Computed values

We ran ωB97M-V/SMD//B3LYP-D4 with 12 explicit outer waters on [SbF₂(OH)₄]⁻(aq) (geometry: octahedral, multiplicity: 1) and found that its total intrinsic atomic orbital charge on the outer waters is -0.13 e.
When Ge(C₄H₃O₆)(OH)₃²⁻ (aq) (trigonal bipyramidal, singlet, ligand bound by 1 alcohol O and 1 carboxyl O, protonated at alcohol O; ligand, in any protonation state: L-tartrate) is calculated with ωB97M-V/SMD//B3LYP-D4 with 12 explicit outer waters, the total intrinsic atomic orbital charge on the outer waters is -0.55 e.
When [Ga(C₂H₆O₂)(H₂O)₄]³⁺(aq) (octahedral, singlet, ligand bound by 2 alcohol OH, protonated at coordinated alcohol O ×2; ligand, in any protonation state: ethylene glycol) is calculated with ωB97M-V/SMD//B3LYP-D4 with 12 explicit outer waters, the total intrinsic atomic orbital charge on the outer waters is 0.95 e.
We ran ωB97M-V/SMD//B3LYP-D4 with 12 explicit outer waters on [VO₂(C₂O₄)(H₂O)]⁻(aq) (trigonal bipyramidal, singlet, ligand bound by 2 carboxyl O; ligand, in any protonation state: oxalate) and found that its total intrinsic atomic orbital charge on the outer waters is -0.12 e.
When [Al(SO₄)₂(H₂O)₄]⁻(aq) (octahedral, singlet, ligand bound by 2 sulfuryl O; ligand, in any protonation state: sulfate) is calculated with ωB97M-V/SMD//B3LYP-D4 with 12 explicit outer waters, the total intrinsic atomic orbital charge on the outer waters is 0.04 e.
We ran ωB97M-V/SMD//B3LYP-D4 with 12 explicit outer waters on RuF₄(OH)(H₂O)²⁻ (aq) (S = 1/2 state in an octahedral environment) and found that its total intrinsic atomic orbital charge on the outer waters is -0.52 e.
We ran ωB97M-V/SMD//B3LYP-D4 with 12 explicit outer waters on CeF₆³⁻ (aq) (S = 1/2 state in an octahedral environment) and found that its total intrinsic atomic orbital charge on the outer waters is -0.81 e.
We ran ωB97M-V/SMD//B3LYP-D4 with 12 explicit outer waters on aqueous [GaBr(H2O)5]²⁺ (octahedral, singlet) and found that its total intrinsic atomic orbital charge on the outer waters is 0.80 e.
We ran ωB97M-V/SMD//B3LYP-D4 with 12 explicit outer waters on the [Co(H₂PO₄)(H₂O)₅]²⁺ complex in water (octahedral, singlet, ligand bound by 1 phosphoryl O, protonated at phosphoryl O ×2; ligand, in any protonation state: phosphate) (remark: a structure keeps a stray imaginary mode) and found that its total intrinsic atomic orbital charge on the outer waters is 0.88 e.
When aqueous [NbO(C6H4O2)(OH)2(H2O)]⁻ (octahedral, singlet, ligand bound by 2 phenolic O; ligand, in any protonation state: catecholate) is calculated with ωB97M-V/SMD//B3LYP-D4 with 12 explicit outer waters, the total intrinsic atomic orbital charge on the outer waters is -0.27 e.
We ran ωB97M-V/SMD//B3LYP-D4 with 12 explicit outer waters on aqueous [Ru(C2H7O7P2)(H2O)5]²⁺ (octahedral, doublet, ligand bound by 1 phosphoryl O, protonated at alcohol O and phosphoryl O ×3; ligand, in any protonation state: 1-hydroxyethane-1,1-diphosphonate) and found that its total intrinsic atomic orbital charge on the outer waters is 0.88 e.
We ran ωB97M-V/SMD//B3LYP-D4 with 12 explicit outer waters on aqueous [Ga(C2H3N3)(OH)(H2O)4]²⁺ (octahedral, singlet, ligand bound by 1 ring N, protonated at ring N; ligand, in any protonation state: 1,2,4-triazole) and found that its total intrinsic atomic orbital charge on the outer waters is 0.55 e.